Within r²SCAN-D4//ωB97X-D3(BJ), SiH2Cl2 + GeH2 → GeH2ClSiH2Cl (insertion, gas phase) is found to have a H(products) − H(reactants) at 298 K of -161.7 kJ/mol.
Within PBE0-D3(BJ)//ωB97X-D3(BJ), the ligand redistribution HfH2F2(g) + AlH3(g) → HfH3F(g) + AlH2F(g) (remark: not checked against measurements) is found to have a H(products) − H(reactants) at 298 K of 57.1 kJ/mol.
Within CCSD(T)//ωB97X-D3(BJ), the Al(CH2)(CH3)2 + OH abstraction channel of the gas-phase O + Al(CH3)3 reaction is found to have a H(products) − H(reactants) at 298 K of -17.0 kJ/mol.
Within CCSD(T)//ωB97X-D3(BJ), the gas-phase protolysis GeH4 + CH3CH(CH3)OH → GeH3OCH(CH3)2 + H2 is found to have a H(products) − H(reactants) at 298 K of -13.9 kJ/mol.
the gas-phase protolysis MoCl4 + H2O2 → Mo(OOH)Cl3 + HCl was studied in ωB97M-V//ωB97X-D3(BJ) (remark: this method missed its lab check on transition metals' reaction enthalpies), where its H(products) − H(reactants) at 298 K equals -7.0 kJ/mol, its Gibbs free energy change for the reaction at 100 °C and 1 bar equals -4.9 kJ/mol, its Gibbs free energy change for the reaction at 200 °C and 1 bar equals -4.8 kJ/mol, its Gibbs free energy change for the reaction at 300 °C and 1 bar equals -4.9 kJ/mol and its Gibbs free energy change for the reaction at 400 °C and 1 bar equals -5.1 kJ/mol.
Within CCSD(T)//ωB97X-D3(BJ), the gas-phase proton-transfer reaction Sn(NH2)2Cl2 + NH3 → Sn(NH2)3Cl + HCl is found to have a H(products) − H(reactants) at 298 K of 77.8 kJ/mol.
the ligand redistribution TaH3F2(g) + BH3(g) → TaH4F(g) + BH2F(g) was studied in CCSD(T)//ωB97X-D3(BJ) (remark: not checked against measurements), where its H(products) − H(reactants) at 298 K equals 88.9 kJ/mol.
the ligand redistribution GaHF2(g) + BH3(g) → GaH2F(g) + BH2F(g) was studied in PW6B95-D3(BJ)//ωB97X-D3(BJ) (remark: not checked against measurements), where its H(products) − H(reactants) at 298 K equals -65.3 kJ/mol.